rhombohedral Br2 La1 in #160, (0001) biaxial strain, ε = +2.4% / vdW-DF3-opt1 / calculated E_gap: 0.00 eV
BaAgP in Cmcm / SCAN0 / calculated E_gap: 1.50 eV
tetragonal Ag3 Cl4 Cu1 in #121, (100) biaxial strain, ε = +2.4% / HSE06 hybrid DFT / calculated E_gap: 2.14 eV
Hf4AuSnN2 in P-6m2 / HSE06 hybrid DFT / calculated E_gap: 0.00 eV